First-principles data

[WC] orthorhombic KNbO3, biaxial ε_∥ = +2.4%, (001) plane: strain energy = 15.20 meV per atom, mean in-plane stress (negative in compression) = 7.610 GPa
[GGA-PBEsol] Mg2Hg2Se3Te in R3m, -1% biaxial strain in the (11-20) plane: strain energy = 1.187 meV per atom, mean in-plane stress (negative in compression) = -0.659 GPa
[Tersoff (force field)] GeSi2 in I4_1/amd, no. 141, under uniaxial strain of -2% in the [100] direction: strain energy = 3.732 meV per atom, uniaxial stress (tension positive) = -2.832 GPa
[MS2] SnSi7 in R3, no. 146, biaxial ε_∥ = +1.5%, (0001) plane: strain energy = 4.639 meV per atom, mean in-plane stress (negative in compression) = 2.548 GPa
[CHGNet 0.3.0 (machine-learned potential)] Zn3SSeTe in Cm, +1.12% shear strain between [001] and [010]: strain energy = 0.211 meV per atom, shear component of the stress tensor = 0.222 GPa
[r²SCAN] CsAuCdSe2 in Cmme, no. 67, biaxial ε_∥ = +0.75%, (001) plane: strain energy = 0.256 meV per atom, mean in-plane stress (negative in compression) = 0.171 GPa
[WC] chalcopyrite CuInS2 in I-42d, no. 122, biaxial ε_∥ = -1%, (100) plane: strain energy = 1.057 meV per atom, mean in-plane stress (negative in compression) = -0.746 GPa
[GGA-PBEsol] Pb5CdS5Se in P3m1, no. 156, under uniaxial strain of +1% in the [0001] direction: strain energy = 0.427 meV per atom, uniaxial stress (tension positive) = 0.549 GPa
[r²SCAN] Cd4S2SeTe in R3m, no. 160, under uniaxial strain of +1.5% in the [1-100] direction: strain energy = 0.925 meV per atom, uniaxial stress (tension positive) = 0.698 GPa
[PET-MAD-S 1.6+D3(BJ) (machine-learned potential)] In2S3 in R-3c, no. 167, biaxial ε_∥ = +0.5%, (10-10) plane: strain energy = 0.412 meV per atom, mean in-plane stress (negative in compression) = 0.588 GPa
[GGA-PBEsol] SrZnC2O6 in R-3, +0.75% biaxial strain in the (10-10) plane: strain energy = 0.485 meV per atom, mean in-plane stress (negative in compression) = 0.895 GPa
[MACE-MPA-0 (machine-learned potential)] ScRh2NiB in P4/mmm, no. 123, (110) biaxial strain, ε_∥ = +3%, ε_⊥ = 0: strain energy = 26.38 meV per atom, mean in-plane stress (negative in compression) = 9.870 GPa
[r²SCAN] wurtzite GaP in P6_3mc, no. 186, biaxial ε_∥ = +1.5%, (10-10) plane: strain energy = 5.453 meV per atom, mean in-plane stress (negative in compression) = 2.813 GPa
[GGA-PBEsol] PbCdSn2Se4 in C2/m, no. 12, biaxial ε_∥ = +3%, (010) plane: strain energy = 12.38 meV per atom, mean in-plane stress (negative in compression) = 2.441 GPa
[GFN1-xTB (tight binding)] Pb3CdTe4 in Pmmm, no. 47, biaxial ε_∥ = -2%, (001) plane: strain energy = 11.38 meV per atom, mean in-plane stress (negative in compression) = -3.133 GPa
[r²SCAN] marcasite-type FeSe2 in Pnnm, +1% biaxial strain in the (010) plane: strain energy = 3.041 meV per atom, mean in-plane stress (negative in compression) = 3.026 GPa